Formula & Symmetry & Case & Theory & Remark & Result \\
\hline
tetragonal Sr2PtH4 & I4/mmm & +2% biaxial strain in the (001) plane, other dimensions held & LDA+SOC & - & energy relative to the unstrained cell 4.135 meV/atom; mean in-plane stress, positive in tension 2.352 GPa \\
tetragonal SnSi3 & P-4m2 & at 2 GPa & PBEsol+SOC & - & volume 23 Å³/atom \\
monoclinic CdV2Te4 & C2/m & - & r2SCAN meta-GGA & - & mean distance from the Cd site to its 6 nearest neighbours 3.013 Å \\
tetragonal CaGa2SiP4 & I-42m & - & OFR2 & - & hole mass (harmonic mean over directions) 0.501 m_e \\
trigonal HfSn2O6 & P-31m & +2.4% uniaxial strain along [0001] & r2SCAN+D3(BJ) & - & static dielectric constant 16 \\
hexagonal ScNiGe & P-62m & - & HSE06 hybrid DFT & doubtful: it includes the strain energy of another functional's geometry & formation energy -0.8 eV/atom \\
trigonal Pt3Se4Te2 & P3m1 & at 1 GPa & r2SCAN+D3(BJ) & - & change in volume -2.143 % \\
tetragonal Ga2GeS & I-42d & at 4 GPa & DFT (PBEsol) & - & calculated smallest direct gap 1.051 eV \\